Computed values

Task: estimate the r2SCAN+rVV10 result for Cmme Pb2OClF(001) on I-42d CuInS2(101).
Answer: work of separation 0.864 J m-2, minimum atom–atom distance between film and substrate 2.11 Å and interface dipole -0.116 eV

Task: estimate the r2SCAN+rVV10 with HSE06 band edges result for Pnma GeSe(001) on P-1 HfZrO4(001) [baddeleyite (001)].
Answer: valence band step from HfZrO4 to GeSe 3.42 eV and conduction band step from HfZrO4 to GeSe -0.616 eV